According to r2SCAN meta-GGA, PmHTe [P-6m2] has an energy of formation of -1.40 eV per atom.
At the r2SCAN meta-GGA level, the Zr-Rh-Ga compound Zr2RhGa2 [C2/m] shows an energy of formation of -0.77 eV per atom.
At the r2SCAN+U+rVV10 level, V(NH3)3F3 [P21/c] shows an energy of formation of -1.15 eV per atom.
According to r2SCAN meta-GGA, Nb2NiB3 [Fmmm] has an energy of formation of -0.67 eV per atom.